Computed values

1. Ag8Zn in I4/mmm, No. 139: DFT-r2SCAN imaginary part of the interband dielectric function at 3 eV 0.84, imaginary part of the interband dielectric function at 5 eV 4.0
2. Ag8Al2Zn in C2/m, No. 12: DFT-r2SCAN imaginary part of the interband dielectric function at 0.5 eV 93, imaginary part of the interband dielectric function at 0.75 eV 49, imaginary part of the interband dielectric function at 1 eV 35, imaginary part of the interband dielectric function at 1.25 eV 17, imaginary part of the interband dielectric function at 1.5 eV 9.3, imaginary part of the interband dielectric function at 2 eV 8.1
3. InMg2Rh in P63/mmc, No. 194: DFT-r2SCAN imaginary part of the interband dielectric function at 0.5 eV 61, imaginary part of the interband dielectric function at 0.75 eV 28, imaginary part of the interband dielectric function at 1 eV 18, imaginary part of the interband dielectric function at 1.25 eV 13, imaginary part of the interband dielectric function at 1.5 eV 10, imaginary part of the interband dielectric function at 2 eV 13
4. Al2PdPtSr in P4/nmm, No. 129: DFT-r2SCAN imaginary part of the interband dielectric function at 0.5 eV 93, imaginary part of the interband dielectric function at 0.75 eV 53, imaginary part of the interband dielectric function at 1 eV 33, imaginary part of the interband dielectric function at 1.25 eV 28, imaginary part of the interband dielectric function at 1.5 eV 17, imaginary part of the interband dielectric function at 2 eV 11
5. Au2CaCuIn3Y2 in Amm2, No. 38: DFT-r2SCAN imaginary part of the interband dielectric function at 0.5 eV 26, imaginary part of the interband dielectric function at 0.75 eV 27, imaginary part of the interband dielectric function at 1 eV 45, imaginary part of the interband dielectric function at 1.25 eV 44, imaginary part of the interband dielectric function at 1.5 eV 27, imaginary part of the interband dielectric function at 2 eV 19
6. Pd4PtY in C2/m, No. 12: DFT-r2SCAN imaginary part of the interband dielectric function at 3 eV 12, imaginary part of the interband dielectric function at 5 eV 7.9
7. InNbS2 in P-6m2, No. 187: DFT-r2SCAN imaginary part of the interband dielectric function at 3 eV 11, imaginary part of the interband dielectric function at 5 eV 12
8. TaAgAl2 in P4/mmm: DFT-r2SCAN imaginary part of the interband dielectric function at 3 eV 17, imaginary part of the interband dielectric function at 5 eV 10